We ran G₀W₀@r2SCAN, with the vacuum from r2SCAN on a (1 0 -1) slab of calcium aluminum nitride (Ca3Al3N5) (space group P-1) and found that its ionisation energy by G0W0 is 4.37 eV and its electron affinity by G0W0 is 0.07 eV.
When interstitial B in iron aluminum silicide (Fe3Al2Si3) (space group P-1) is calculated with DFT (r2SCAN), the binding energy of one added B atom is -2.04 eV, the volume that one added B atom takes up is 8.8 Å³ and the change of the cell's net moment with one B atom added is 3 μB.
We ran DFT (r2SCAN) on titanium tin nitride (Ti2SnN) (space group P63/mmc) and found that its volume is 14.5 Å³/atom.
We ran DFT (r2SCAN) on a (1 1 0) slab of zirconium oxide (Zr6O) (space group P2221) and found that its surface energy is 1.81 J/m2.